{"formula": "hexagonal Ru", "sg": "P63/mmc", "case": "diffusion of interstitial F, in the fastest direction, along [001], under 1 bar of F2, as if the solution stayed dilute and no compound formed", "xc": "RPBE + harmonic transition-state theory on rescaled r2SCAN geometries and vibrations", "remark": "not checked against measurements; reaching this path from the most stable site may cost more", "log10 of the permeability in atoms/(m s) (100 °C)": -37.9, "log10 of the permeability in atoms/(m s) (400 °C)": -13.1, "log10 of the permeability in atoms/(m s) (800 °C)": -1.6}
{"formula": "gas-phase dissociative electron attachment e⁻ + MoO2(NEtMe) → MoO2⁻ + NEtMe", "xc": "PBE0-D3(BJ)//ωB97X-D3(BJ)", "remark": "not checked against measurements", "thermochemical threshold energy at 0 K [eV]": 1.74}
{"formula": "RhSi", "sg": "Pnma", "case": "(011) top surface, current in that plane and perpendicular to [100], single crystal with fully diffuse surfaces", "xc": "r2SCAN + a Boltzmann size-effect model", "remark": "not checked against measurements; its bulk resistivity comes from a calculation that missed its lab check", "thin-film resistivity at 295 K (5 nm thick) [μΩ cm]": 96.9, "thin-film resistivity at 295 K (10 nm thick) [μΩ cm]": 78.4, "thin-film resistivity at 295 K (20 nm thick) [μΩ cm]": 68.8}
{"formula": "wurtzite GaN", "case": "Fe-on-Ga substitution (FeGa), charge -1, spin 2, about Cs symmetry, nucleus: Ga with 4 N at 1.92 to 1.96 Å, 3.15 Å from the atom with the most spin", "xc": "DD-PBE0 on HSE06 geometries", "remark": "the isotropic part lacks core polarization", "isotropic ⁶⁹Ga hyperfine coupling a [MHz]": 10.6, "axial ⁶⁹Ga hyperfine coupling b (A∥ = a + 2b) [MHz]": 0.76}
{"formula": "a-InGaO (In:Ga = 1:1)", "case": "O atom (bonded to 1 In and 2 Ga; 3.55 Å from the defect) at interstitial H (charge -1; as a hydroxyl; nearest metals Ga at 2.4 Å, Ga at 2.5 Å, In at 2.7 Å, In at 2.7 Å and Ga at 2.7 Å)", "xc": "r2SCAN meta-GGA", "remark": "such values missed their lab check; a learned potential made the glass; metals trap two of the electrons, and in HSE06 such forms are almost never as stable as charge +1; includes a lasting rearrangement of the glass", "quadrupole coupling C_Q of ¹⁷O [MHz]": 4.83, "field-gradient asymmetry η": 0.56}
{"formula": "intermediate of the gas-phase silylation Ir(MeCp)(cod) + SiH4 → Ir(SiH3)(cod) + MeCpH", "case": "singlet, whose only reacting bonds are the old Ir-C and the new Ir-Si; MeCpH: 1-methylcyclopentadiene, cod: 1,5-cyclooctadiene", "xc": "ωB97X-D3(BJ)", "Ir-C distance (bond that the reaction breaks) [Å]": 2.18, "Ir-C Mayer bond order (bond that the reaction breaks)": 1.13, "H-Si distance (bond that the reaction breaks) [Å]": 2.37, "H-Si Mayer bond order (bond that the reaction breaks)": 0.12, "Ir-Si distance (bond that the reaction forms) [Å]": 2.32, "Ir-Si Mayer bond order (bond that the reaction forms)": 1.02}
{"formula": "an O vacancy with added 2 H near the interface of amorphous Al2O3 on amorphous InGaZn4O7", "case": "0.4 Å into the amorphous Al2O3 from interface 2", "xc": "HSE06 hybrid DFT", "remark": "one site in one model; shallow levels aren't counted; the passivant doesn't stay bonded at the defect; a nearby site is lower; a lower state of another sort isn't counted; includes a wider rearrangement of the stack", "stable charge across the gap of amorphous InGaZn4O7 [e]": 4}
{"formula": "SiMe2(NMe2)2 adsorbed on β-Si3N4(0001) with 6.0 OH and 6.0 NH per nm²", "case": "coverage 0.67 per nm², intact", "xc": "r2SCAN+rVV10", "remark": "not checked against measurements; the surface is metastable, as it has a lower form", "adsorption energy (negative if bound) [eV]": -0.99}
{"formula": "Pbcn ZrO2 (111) slab in vacuum (5 cation layers)", "case": "indexed on a 5.0 × 5.6 × 5.2 Å cell, with 2 × (O replaced by 2 F) on each face per 48 Å² cell", "xc": "r2SCAN+rVV10", "remark": "not checked against measurements; the Pbcn crystal isn't quite a minimum; the k-mesh can miss a band edge", "ionisation energy (mean of both faces) [eV]": 8.97, "electron affinity (mean of both faces) [eV]": 3.95, "calculated band gap (counting any surface states) [eV]": 5.0}
{"formula": "SiF2_ads → SiF_ads + F_ads on silicon-terminated CoSi2(111)", "xc": "rev-vdW-DF2", "remark": "not checked against measurements", "reaction energy (each species adsorbed separately) [eV]": 0.29}
{"formula": "amorphous In-Ga-Zn oxide (In:Ga:Zn = 5:1:3)", "case": "O atom (bonded to 2 In and 1 Zn; to 2 In and 2 Zn without the defect; 2.92 Å from the defect) at an O vacancy holding two H (charge 0; as two H on metals; the missing O was bonded to 3 In and 1 Zn; nearest metals In at 1.9 Å, In at 2.5 Å, In at 2.5 Å, Zn at 2.6 Å and In at 3.6 Å)", "xc": "r2SCAN meta-GGA", "remark": "such values missed their lab check; a learned potential made the glass", "quadrupole coupling C_Q of ¹⁷O [MHz]": 4.92, "field-gradient asymmetry η": 0.26}
{"formula": "amorphous In-Ga-Zn oxide (In:Ga:Zn = 1:4:1)", "case": "O atom (bonded to 3 Ga; to 1 In and 3 Ga without the defect; 3.28 Å from the defect) at an O vacancy holding one H (charge -1; as H on metal; the missing O was bonded to 3 Ga; nearest metals Ga at 1.5 Å, Ga at 1.6 Å, Ga at 2.1 Å, Ga at 2.7 Å and Ga at 3.4 Å)", "xc": "LAK on r2SCAN geometries", "remark": "such values missed their lab check; a learned potential made the glass; metals trap two of the electrons, and in HSE06 such forms are almost never as stable as charge +1", "quadrupole coupling C_Q of ¹⁷O [MHz]": 3.06}